Simulation summary

## Al3ZnZr3 (space group C2/m)
DFT (r2SCAN) results
minimum Zn–Al interatomic distance: 2.52 Å
NN Al–Al separation: 2.59 Å
minimum Zr–Zn interatomic distance: 2.84 Å
minimum Zr–Al interatomic distance: 2.85 Å

## Ga2NiO6V (space group C2/c)
r²SCAN+U results
B/G: 2.40
longitudinal wave velocity: 7.15 km s⁻¹
shear wave velocity: 3.70 km s⁻¹
mean sound velocity vm: 4.14 km s⁻¹
Debye characteristic temperature: 560 K
κ_min: 1.7 W/(m·K)

## RaSrBiCmO6 (space group P-1)
DFT (r2SCAN) results
Bi 6s electron count per atom (filled states): 1.0
DOS-weighted average of E − E_VBM over occupied Bi 6s states: -9.33 eV
Bi 6p electron count per atom (filled states): 1.2
DOS-weighted average of E − E_VBM over occupied Bi 6p states: -4.70 eV
number of electrons in occupied 6d states per curium atom: 1.4
mean energy of filled Cm 6d states referenced to the top of the valence band: -3.31 eV

## Bi2MnO8Pt (space group Cmmm)
DFT (r2SCAN) results
Pt 5d electron count per atom (filled states): 7.6
band center ε_5d − EF of occupied Pt states: -4.11 eV
O 2p electron count per atom (filled states): 4.9
band center ε_2p − EF of occupied O states: -3.98 eV

## Ni3PtRu (space group P-1)
DFT (r2SCAN) results
plasma energy ħω_p: 3.22 eV
root-mean-square Fermi velocity: 2.00 ×10⁵ m/s
figure of merit ρ0λ: 10.7 ×10⁻¹⁶ Ω m²
ħω_p,min: 2.92 eV
maximum plasma frequency: 3.54 eV
resistivity × MFP along the best axis: 9.25 ×10⁻¹⁶ Ω m²

## AgAuNb2Se4 (space group P-3m1)
hybrid DFT (HSE06) results
calculated Eg (with SOC): 0.00 eV

## HfNi2Sn2Ti (space group Pm)
DFT (r2SCAN) results
ΔEf: -0.62 eV atom⁻¹

## Li2P2Ra (space group I4/mmm)
r²SCAN with spin–orbit coupling results
spin splitting of the valence band: 0.00 meV
spin-splitting coefficient αVB: 0.00 eV Å
spin splitting ΔCB: 0.00 meV
k-linear conduction-band spin-splitting coefficient: 0.00 eV Å